Computed values

Compound; Space group; Case; Theory; Remark; Result; experiment
BaMgGaSn2; I-4m2; -; DFT (PBEsol); -; formation energy -0.45 eV/atom; -
SrAlF6; Fm-3m; +3.6% (001) biaxial strain; PBEsol+D3(BJ); -; volume 19.6 Å³/atom; -
HfCoGe2Si2; R3m; -; DFT (r2SCAN); -; "resistivity from phonons at 300 K (in the basal plane) 21.86 μΩ cm; resistivity from phonons at 300 K (along c) 15.02 μΩ cm; electron-phonon coupling constant λ 0.282; electrons' mean free path at 300 K 10.52 nm"; -
CaSnSe2; P4/mmm; -; DFT (LDA); -; "shear modulus (Hill average) 31.27 GPa; Young's modulus (Hill average) 79.77 GPa; elastic constant C11 103.6 GPa; elastic constant C12 56.10 GPa; elastic constant C13 17.08 GPa; elastic constant C33 145.4 GPa"; -
Cs2SrZnBr6; Fm-3m; -; DFT (r2SCAN); without LO-TO splitting; highest zone-center phonon frequency 179 cm-1; -
Cs3Ag2Cl2Br3; I4/mmm; -2% [110] uniaxial strain; DFT (r2SCAN); -; "lattice constant a 5.120 Å; lattice constant c 28.23 Å; density 4.152 g/cm³; mean distance to the nearest neighbour 3.032 Å; shortest distance from Br to its first shell of neighbours 2.643 Å; longest distance from Br to its first shell of neighbours 4.037 Å"; -
AuAg; Fd-3m; -; DFT (r2SCAN); -; phonon-limited resistivity at 300 K 3.1 μΩ cm; -
KNaCdS2; I-4m2; -; SCAN+rVV10; -; mean electron effective mass 0.26 m_e; -
FrCdCl3; Pm-3m; -; optPBE-vdW; -; formation energy -1.68 eV/atom; -
MgSrAu2Zn2; P-3m1; -; PET-OMat-S (machine-learned potential); -; volume 21.5 Å³/atom; -
YPtNi; Imma; -; MACE-MPA-0 (machine-learned potential); -; "shear modulus (Hill average) 53.44 GPa; Young's modulus (Hill average) 141.3 GPa; Poisson's ratio (Hill average) 0.323; longitudinal speed of sound in a polycrystal 4.308 km/s; transverse speed of sound in a polycrystal 2.205 km/s; elastic Debye temperature 284.6 K"; -
hawleyite (cadmium(II) sulfide); -; -2% [001] uniaxial strain; DFT (PBEsol); -; computed smallest direct gap 0.962 eV; unstrained CdS (sphalerite, F-43m): band gap 2.42 eV (298 K)